Computed values

| Crystal | Symmetry | Case | Functional | Remark | Result |
|---|---|---|---|---|---|
| Hf₅Ir | Cmmm | at 4 GPa | PBEsol | - | electronic density of states near the Fermi level (within about 0.2 eV) 1.222 states/eV per atom |
| MgVN₂ | P6₃/mmc | - | HSE06 | doubtful: it includes the strain energy of another functional's geometry | E_f -1.10 eV/atom |
| SrPbMgH6 | P3m1 | - | r2SCAN | - | θD from elastic constants 314.1 K |
| divanadium nitride | P4₂/mnm | - | N12-SX | - | electronic density of states near the Fermi level (within about 0.2 eV) 0.564 states/eV per atom |
| Y₆Rh₂Al₅SnGe₄ | Amm2 | - | r2SCAN | - | E_f -0.93 eV/atom |
| TiAu₂Al | P4/mmm | - | PBEsol | - | E_f -0.44 eV/atom |
| Li₂NiBr₅ | Cm | - | r²SCANh | - | magnetic moment 0.00 μB per atom |
| Ga₄N₃P | R3m | - | SCAN | - | electronic density of states near the Fermi level (within about 0.2 eV) 0.050 states/eV per atom |
| ZrPtS4 | C2/m | - | HSE03+SOC | doubtful: it includes the strain energy of another functional's geometry | configurational energy (P2/m ordering taken as zero) -29.06 meV atom⁻¹ |
| Hf2Se5S | Pm | on the lattice of Ti2Se5S | HSE06+D3(BJ) | - | calculated band-gap energy 0.00 eV |
| GaAl₃N₃Sb | Cm | - | r2SCAN | - | electronic density of states near the Fermi level (within about 0.2 eV) 0.268 states/eV per atom |
| SrAg₂Si₂ | I4/mmm | +2% biaxial strain in the (001) plane | optB88-vdW | - | electronic density of states near the Fermi level (within about 0.2 eV) 0.322 states/eV per atom; strain energy 5.094 meV atom⁻¹; mean in-plane stress (negative in compression) 1.959 GPa |
| Hf₂ZrGeO₈ | Cmmm | - | evGW0@PBEsol | - | calculated band-gap energy 4.40 eV |
| SrGaTaSe5 | C2/c | - | PBEsol | - | volume per atom 26.0 A^3/atom |
| LiPt₃ | Pm3̄m | - | HSE06 | doubtful | Fermi velocity averaged over the Fermi surface 8.308 10⁵ m/s |
| ZnSc₂GeO₆ | P4/mmm | - | MACE-MPA-0 (machine-learned potential) | - | volume per atom 10.8 A^3/atom |